Computed values

crystal, system, functional, remark, result
amorphous indium-gallium oxide (1:2 In:Ga), "Ga atom (bonded to 4 O; 3.61 Å from the defect) at an O vacancy holding one H (charge -1; as H on metal; the missing O was bonded to 2 Ga; nearest metals Ga at 1.4 Å, Ga at 1.7 Å, Ga at 2.6 Å, In at 2.9 Å and In at 3.5 Å)", LAK on r2SCAN geometries, "such values missed their lab check; a learned potential made the glass; metals trap two of the electrons, and in HSE06 such forms are almost never as stable as charge +1", ⁷¹Ga quadrupole coupling constant (C_Q) 14.4 MHz
amorphous InGaZnO4 of low density (5.53 g/cm³), "Ga atom (neighbours O at 1.83, 1.88 and 1.94 Å; H at 1.56 Å; nearest metal Zn at 3.02 Å; 1.56 Å from the defect) at an O vacancy with one H 2.7 Å away (charge -1; as H on metal; the missing O was bonded to 1 Ga and 2 Zn; the metals nearest to the vacant site are Ga at 1.4 Å, Zn at 1.8 Å, Ga at 2.9 Å, Zn at 3.4 Å and Ga at 3.7 Å)", LAK on r2SCAN geometries, "such values missed their lab check; a learned potential made the glass; metals trap two of the electrons, and in HSE06 such forms are almost never as stable as charge +1", ⁷¹Ga quadrupole coupling constant (C_Q) 33.3 MHz; EFG asymmetry parameter η 0.57
amorphous Ga-Zn oxide (Ga:Zn = 1:1), "Ga atom (bonded to 4 O; 3.28 Å from the defect) at interstitial H (charge -1; as H on metal; nearest metals Zn at 1.7 Å, Zn at 1.7 Å, Zn at 3.2 Å, Ga at 3.3 Å and Ga at 3.3 Å)", HSE06 on r2SCAN geometries, such values missed their lab check; a learned potential made the glass; usually not the lowest form at this charge, ⁷¹Ga quadrupole coupling constant (C_Q) -23.5 MHz
amorphous indium-gallium oxide (1:5 In:Ga), "Ga atom (bonded to 4 O; 3.61 Å from the defect) at an O vacancy (charge +2; the missing O was bonded to 1 In and 2 Ga; nearest metals Ga at 2.1 Å, Ga at 2.4 Å, In at 2.5 Å, Ga at 3.6 Å and Ga at 3.6 Å)", r2SCAN, such values missed their lab check; a learned potential made the glass; includes a lasting rearrangement of the glass, ⁷¹Ga quadrupole coupling constant (C_Q) -21.6 MHz; EFG asymmetry parameter η 0.82
amorphous In-Ga-Zn-O (In:Ga:Zn = 1:4:1), "Ga atom (bonded to 4 O at 1.83 to 1.89 Å) (the higher in coupling of 2 such), defect-free, quenched sample 3", r2SCAN, such values missed their lab check; a learned potential made the glass, ⁷¹Ga quadrupole coupling constant (C_Q) -12.7 MHz; EFG asymmetry parameter η 0.89
amorphous In-Ga-Zn oxide (In:Ga:Zn = 2:3:1), "Ga atom (bonded to 4 O; 3.90 Å from the defect) at interstitial H (charge +1; as a hydroxyl; nearest metals Ga at 2.4 Å, Ga at 2.5 Å, In at 2.7 Å, Ga at 2.9 Å and Ga at 3.0 Å)", HSE06 on r2SCAN geometries, such values missed their lab check; a learned potential made the glass, ⁷¹Ga quadrupole coupling constant (C_Q) 17.7 MHz
amorphous Ga2O3, "Ga atom (bonded to 5 O; 3.57 Å from the defect) at interstitial H (charge +1; as a hydroxyl; nearest metals Ga at 2.4 Å, Ga at 2.4 Å, Ga at 2.6 Å, Ga at 2.7 Å and Ga at 3.4 Å)", LAK on r2SCAN geometries, "such values missed their lab check; a learned potential made the glass; the sign means little, as η is near 1", ⁷¹Ga quadrupole coupling constant (C_Q) 8.8 MHz
amorphous Ga-Zn oxide (Ga:Zn = 5:1), "Ga atom (bonded to 3 O and 1 H; to 4 O without the defect; 1.69 Å from the defect) at an O vacancy holding one H (charge +1; as H on metal; the missing O was bonded to 3 Ga; nearest metals Ga at 1.7 Å, Ga at 1.8 Å, Ga at 2.6 Å, Ga at 3.3 Å and Ga at 3.4 Å)", HSE06 on r2SCAN geometries, such values missed their lab check; a learned potential made the glass; includes a lasting rearrangement of the glass, ⁷¹Ga quadrupole coupling constant (C_Q) -22.9 MHz
amorphous gallium-zinc oxide (2:1 Ga:Zn), "Ga atom (neighbours O at 1.83, 1.87 and 1.92 Å; H at 1.65 Å; nearest metal Ga at 3.09 Å; 1.62 Å from the defect) at an O vacancy holding one H (charge -1; as H on metal; the missing O was bonded to 2 Ga and 2 Zn; nearest metals Ga at 1.6 Å, Ga at 2.1 Å, Zn at 2.4 Å, Zn at 3.3 Å and Zn at 3.4 Å)", r2SCAN, such values missed their lab check; a learned potential made the glass; metals trap two of the electrons; includes a lasting rearrangement of the glass, ⁷¹Ga quadrupole coupling constant (C_Q) 12.9 MHz; EFG asymmetry parameter η 0.82
amorphous gallium-zinc oxide (1:2 Ga:Zn), "Ga atom (bonded to 4 O at 1.84 to 1.89 Å), defect-free, quenched sample 4", HSE06 on r2SCAN geometries, "such values missed their lab check; a learned potential made the glass; the sign means little, as η is near 1", ⁷¹Ga quadrupole coupling constant (C_Q) 12.5 MHz
amorphous gallium-zinc oxide (1:5 Ga:Zn), "Ga atom (bonded to 4 O and 1 H; to 4 O without the defect; 1.84 Å from the defect) at an O vacancy holding one H (charge -1; as H on metal; the missing O was bonded to 1 Ga and 3 Zn; nearest metals Ga at 1.6 Å, Zn at 1.8 Å, Zn at 2.1 Å, Zn at 2.7 Å and Ga at 3.2 Å)", LAK on r2SCAN geometries, "such values missed their lab check; a learned potential made the glass; metals trap two of the electrons, and in HSE06 such forms are almost never as stable as charge +1", ⁷¹Ga quadrupole coupling constant (C_Q) -6.1 MHz
amorphous indium-gallium oxide (1:1 In:Ga), "Ga atom (bonded to 4 O; 3.25 Å from the defect) at interstitial H (charge -1; as H on metal; nearest metals Ga at 1.6 Å, In at 2.0 Å, Ga at 2.7 Å, In at 2.7 Å and Ga at 3.3 Å)", HSE06 on r2SCAN geometries, such values missed their lab check; a learned potential made the glass; usually not the lowest form at this charge, ⁷¹Ga quadrupole coupling constant (C_Q) 19.6 MHz
amorphous indium-gallium oxide (2:1 In:Ga), "Ga atom (neighbours O at 1.81, 1.82 and 1.85 Å; H at 1.65 Å; nearest metal In at 3.21 Å; 1.65 Å from the defect) at an O vacancy holding one H (charge +1; as H on metal; the missing O was bonded to 2 In and 1 Ga; nearest metals Ga at 1.9 Å, In at 2.1 Å, In at 2.7 Å, In at 3.3 Å and In at 3.5 Å)", HSE06 on r2SCAN geometries, such values missed their lab check; a learned potential made the glass, ⁷¹Ga quadrupole coupling constant (C_Q) 9.8 MHz; EFG asymmetry parameter η 0.46
amorphous In-Ga-Zn-O (In:Ga:Zn = 3:2:1), "Ga atom (bonded to 4 O; 3.26 Å from the defect) at an O vacancy holding two H (charge 0; as two H on metals; the missing O was bonded to 2 In, 1 Ga and 1 Zn; nearest metals Zn at 1.7 Å, Ga at 2.0 Å, In at 2.8 Å, In at 2.8 Å and In at 3.2 Å)", HSE06 on r2SCAN geometries, such values missed their lab check; a learned potential made the glass; includes a lasting rearrangement of the glass, ⁷¹Ga quadrupole coupling constant (C_Q) -20.1 MHz
amorphous In-Ga-Zn-O (In:Ga:Zn = 4:1:1), "Ga atom (bonded to 4 O; 3.43 Å from the defect) at interstitial H (charge -1; as a hydroxyl; nearest metals Zn at 2.4 Å, In at 2.5 Å, Zn at 2.7 Å, In at 2.8 Å and In at 3.0 Å)", LAK on r2SCAN geometries, "such values missed their lab check; a learned potential made the glass; it may ionize in a larger cell; metals trap two of the electrons, and in HSE06 such forms are almost never as stable as charge +1", ⁷¹Ga quadrupole coupling constant (C_Q) 11.0 MHz